Simulation summary

Task: estimate the DFT-PBEsol result for gallium incorporated on the aluminum sublattice (next to 2 Ag, 6 Al and 4 Ta) in AgAl5Ta2 (P4/mmm, tetragonal) (1 in 20) (remark: doubtful: the cells may differ in a second way, such as a distortion that only some of them made, so their differences needn't come from the stated change).
Answer: average bond length at the dopant site (12 nearest neighbors) 2.859 angstrom